Simulation summary

crystal, symmetry, method, result
Mg2TiIr2, Cmmm, r²SCAN, electric field gradient Vzz at Ir 3.30 ×10²¹ V/m²; quadrupole asymmetry parameter for iridium 0.16; abs(CQ) for Ir 65.2 MHz; highest Ir NQR frequency 32.7 MHz
Y5Pt2Ag, I4/mcm, r²SCAN, electric field gradient Vzz at Pt 9.82 ×10²¹ V/m²; quadrupole asymmetry parameter for platinum 0.61; electric field gradient Vzz at Ag 2.01 ×10²¹ V/m²
Er3Al2, P4_2/mnm, r²SCAN, electric field gradient Vzz at Al 1.44 ×10²¹ V/m²; quadrupole asymmetry parameter for aluminum 0.60; abs(CQ) for Al 5.12 MHz; highest Al NQR frequency 1.45 MHz
W5Rh6Pt, Immm, r²SCAN, electric field gradient Vzz at Pt 2.91 ×10²¹ V/m²; quadrupole asymmetry parameter for platinum 0.93
Rb2LaHgF8, P-1, r²SCAN, electric field gradient Vzz at Hg 14.8 ×10²¹ V/m²; quadrupole asymmetry parameter for mercury 0.98; abs(CQ) for Hg 138 MHz; highest Hg NQR frequency 79.5 MHz
Pu2RuPt3Si4, P-4m2, r²SCAN, electric field gradient Vzz at Ru -4.27 ×10²¹ V/m²; quadrupole asymmetry parameter for ruthenium 0.13; abs(CQ) for Ru 47.5 MHz
Cu2AuGa, P4/mmm, r²SCAN, electric field gradient Vzz at Au -8.86 ×10²¹ V/m²; quadrupole asymmetry parameter for gold 0.00
EuPtSn, Pnma, r²SCAN, electric field gradient Vzz at Pt 18.7 ×10²¹ V/m²; quadrupole asymmetry parameter for platinum 0.29
Sr8Ga2Al, C2/m, r²SCAN, electric field gradient Vzz at Al 1.03 ×10²¹ V/m²; quadrupole asymmetry parameter for aluminum 0.37
Hf4AuAlC2, P-6m2, r²SCAN, electric field gradient Vzz at Au -41.2 ×10²¹ V/m²; quadrupole asymmetry parameter for gold 0.00; abs(CQ) for Au 545 MHz; highest Au NQR frequency 273 MHz
CrRh4Ir, Cmmm, r²SCAN, electric field gradient Vzz at Ir -6.31 ×10²¹ V/m²; quadrupole asymmetry parameter for iridium 0.34
NiIr2Te4, Fd-3m, r²SCAN, electric field gradient Vzz at Ir -4.55 ×10²¹ V/m²; quadrupole asymmetry parameter for iridium 0.00; abs(CQ) for Ir 89.8 MHz; highest Ir NQR frequency 44.9 MHz
CaPtGe3, I4mm, r²SCAN, electric field gradient Vzz at Pt -9.42 ×10²¹ V/m²; quadrupole asymmetry parameter for platinum 0.00
Sc2Mg2Ag2AuTl, P-4m2, r²SCAN, electric field gradient Vzz at Au -0.81 ×10²¹ V/m²; quadrupole asymmetry parameter for gold 0.00; abs(CQ) for Au 10.7 MHz; highest Au NQR frequency 5.36 MHz
KFeIrP2, I-4m2, r²SCAN, electric field gradient Vzz at Ir 18.6 ×10²¹ V/m²; quadrupole asymmetry parameter for iridium 0.02; abs(CQ) for Ir 366 MHz; highest Ir NQR frequency 183 MHz
Sr3Ir, Cmcm, r2SCAN+rVV10, electric field gradient Vzz at Ir -5.17 ×10²¹ V/m²; quadrupole asymmetry parameter for iridium 0.58; abs(CQ) for Ir 102 MHz; highest Ir NQR frequency 53.8 MHz
Y3RhPt2GaSn2, Amm2, r²SCAN, electric field gradient Vzz at Pt 43.7 ×10²¹ V/m²; quadrupole asymmetry parameter for platinum 0.14
Hf2Pd5Pt5, C2/m, r²SCAN, electric field gradient Vzz at Hf 5.90 ×10²¹ V/m²; quadrupole asymmetry parameter for hafnium 0.06; abs(CQ) for Hf 481 MHz; highest Hf NQR frequency 103 MHz
MgIr2Ga2, P4/mbm, r²SCAN, electric field gradient Vzz at Ir 15.4 ×10²¹ V/m²; quadrupole asymmetry parameter for iridium 0.86
Rb4Au6S5, P-62c, r2SCAN+rVV10, electric field gradient Vzz at Au -51.1 ×10²¹ V/m²; quadrupole asymmetry parameter for gold 0.21; abs(CQ) for Au 676 MHz; highest Au NQR frequency 341 MHz
Y2NiIrIn4, Amm2, r²SCAN, electric field gradient Vzz at Ir 6.70 ×10²¹ V/m²; quadrupole asymmetry parameter for iridium 0.79
ScZrRhAu, P4mm, r²SCAN, electric field gradient Vzz at Rh 0.39 ×10²¹ V/m²
Hg3OCl4, P2_13, r²SCAN, electric field gradient Vzz at Hg -52.4 ×10²¹ V/m²; quadrupole asymmetry parameter for mercury 0.14; abs(CQ) for Hg 491 MHz; highest Hg NQR frequency 246 MHz
Y2CuAl, Amm2, r²SCAN, electric field gradient Vzz at Cu 6.12 ×10²¹ V/m²; quadrupole asymmetry parameter for copper 0.24; abs(CQ) for Cu 32.6 MHz; highest Cu NQR frequency 16.4 MHz; electric field gradient Vzz at Al 2.83 ×10²¹ V/m²; quadrupole asymmetry parameter for aluminum 0.06